crystal  method  remark  energy relative to an adatom on the pristine sheet at its deepest site [eV]
lone Na atom on free-standing graphene with a single C vacancy, strained by +2% biaxially  rev-vdW-DF2 on r²SCAN+rVV10 geometries  the same calculation in r2SCAN+rVV10 missed its lab check  -1.09